DFT results

1. Hf3TaN4 (Pmm2), substitutional titanium on the hafnium site (site 2 of 3), 1 in 12: r2SCAN meta-GGA DOS near EF (about ±0.4 eV) 0.322 states/eV per atom
2. yttrium tetraboride (P4/mbm), substitutional scandium on the yttrium site, 1 in 8: DFT (PBEsol) DOS near EF (about ±0.4 eV) 0.119 states/eV per atom
3. Ti3CrN4 (R-3m), neutral chromium vacancy, 32-atom cell: DFT (PBEsol) DOS near EF (about ±0.4 eV) 0.401 states/eV per atom, spin polarization ratio near the Fermi energy 2.53 %, net μ_spin per cell 5.785 Bohr magnetons, maximum local spin moment 1.802 Bohr magnetons
4. MoRu4Al3 (I4/mmm), substitutional iridium on the ruthenium site, 1 in 16: DFT-LDA (remark: doubtful) DOS near EF (about ±0.4 eV) 0.431 states/eV per atom
5. La2Rh3Ge (R-3m): HSE06 hybrid DFT DOS near EF (about ±0.4 eV) 0.400 states/eV per atom
6. Zr4NbC4 (I4/m), substitutional titanium on the zirconium site, 1 in 16: N12 DOS near EF (about ±0.4 eV) 0.417 states/eV per atom
7. Ta3WRu2 (Imma): DFT (PBEsol) DOS near EF (about ±0.4 eV) 0.725 states/eV per atom, G_Hill 107.2 GPa, Hill-averaged Young's modulus 284.4 GPa, ν_VRH 0.326, isotropic aggregate VP 5.054 km s⁻¹, polycrystalline shear wave velocity 2.566 km s⁻¹
8. YZr2N3 (I4/mmm), C substituting for N (next to 1 Y and 5 Zr), 1 in 15: r2SCAN meta-GGA DOS near EF (about ±0.4 eV) 0.238 states/eV per atom
9. YRu2Zn2C (P4/mmm): r2SCAN+SOC DOS near EF (about ±0.4 eV) 0.444 states/eV per atom
10. HfV2P (Cmcm), neutral P vacancy, 24-atom cell: r2SCAN+SOC DOS near EF (about ±0.4 eV) 0.672 states/eV per atom
11. Ba2YZrO6 (C2/m), neutral oxygen vacancy (4-fold site), 30-atom cell: DFT (PBEsol) DOS near EF (about ±0.4 eV) 0.672 states/eV per atom
12. TiPtNiZn (I-4m2), substitutional tantalum on the titanium site, 1 in 8: DFT (PBEsol) DOS near EF (about ±0.4 eV) 0.721 states/eV per atom
13. Zr2Ta3C5 (I4/mmm), neutral carbon vacancy (next to 6 Ta), 50-atom cell: BEEF-vdW DOS near EF (about ±0.4 eV) 0.280 states/eV per atom
14. HfTa3Si2 (Fmm2), neutral hafnium on the tantalum site (next to 4 Hf, 4 Si and 7 Ta), 36-atom cell: DFT (PBEsol) DOS near EF (about ±0.4 eV) 0.554 states/eV per atom
15. LaY3As4 (Cmmm), neutral arsenic self-interstitial, 48-atom cell: r2SCAN meta-GGA DOS near EF (about ±0.4 eV) 0.119 states/eV per atom
16. RuNiAl12 (Amm2), neutral aluminum vacancy (next to 10 Al and 1 Ru), 42-atom cell: DFT (PBEsol) DOS near EF (about ±0.4 eV) 0.369 states/eV per atom
17. Zr4MoGe3 (I4/mcm): r2SCAN+rVV10 DOS near EF (about ±0.4 eV) 0.553 states/eV per atom
18. HfSnS2Te2 (P3m1): r2SCAN+D3(BJ)+SOC DOS near EF (about ±0.4 eV) 0.260 states/eV per atom
19. Mg2Y3Al (P-3m1), substitutional gold on the magnesium site, 1 in 12: r2SCAN+D3(BJ)-ATM DOS near EF (about ±0.4 eV) 0.762 states/eV per atom
20. Hf2RuZn (P4/mmm), neutral zinc on the ruthenium site, 32-atom cell: r2SCAN+SOC DOS near EF (about ±0.4 eV) 0.376 states/eV per atom
21. AlB2-type vanadium diboride (P6/mmm): LAK DOS near EF (about ±0.4 eV) 0.382 states/eV per atom
22. HfPdGe (P63mc), neutral germanium on the palladium site, 36-atom cell: DFT (PBEsol) DOS near EF (about ±0.4 eV) 0.337 states/eV per atom
23. Ni5Ga2Sb (I4/mmm), neutral Ga-on-Sb antisite, 32-atom cell: r2SCAN meta-GGA DOS near EF (about ±0.4 eV) 0.538 states/eV per atom
24. Sr3Fe2SnO9 (P-3), neutral oxygen vacancy (next to 2 Fe), 45-atom cell: DFT (PBEsol) DOS near EF (about ±0.4 eV) 0.254 states/eV per atom, spin polarization ratio near the Fermi energy -34.60 %, net μ_spin per cell 23.48 Bohr magnetons, maximum local spin moment 3.108 Bohr magnetons
25. ScTiRh (P4/nmm), substitutional gold on the rhodium site, 1 in 8: BEEF-vdW DOS near EF (about ±0.4 eV) 1.089 states/eV per atom
26. Hg2NbF6 (P-31m): DFT-LDA DOS near EF (about ±0.4 eV) 0.093 states/eV per atom
27. MnFeCo2 (I-4m2): HSE06 hybrid DFT DOS near EF (about ±0.4 eV) 0.378 states/eV per atom, spin polarization ratio near the Fermi energy -58.34 %, maximum local spin moment 3.686 Bohr magnetons
28. SrAu2In (R-3m), Mg substituting for In, 1 in 8: HSE06 hybrid DFT DOS near EF (about ±0.4 eV) 0.394 states/eV per atom
29. V6RhGa (Pm-3), neutral Rh vacancy, 32-atom cell: DFT (PBEsol) DOS near EF (about ±0.4 eV) 1.181 states/eV per atom
30. Mg4Pd3In (P4/mmm), substitutional thallium on the indium site, 25% Tl: DFT (PBEsol) DOS near EF (about ±0.4 eV) 0.334 states/eV per atom
31. Pd2PtCu2 (Pm): DFT (PBEsol) DOS near EF (about ±0.4 eV) 0.871 states/eV per atom, Pt3Cu2–Pd3Cu2 mixing energy (R-3m endmembers as reference) -7.134 meV atom⁻¹
32. B20 PdAl, substitutional magnesium on the palladium site, 1 in 16: r2SCAN meta-GGA DOS near EF (about ±0.4 eV) 0.173 states/eV per atom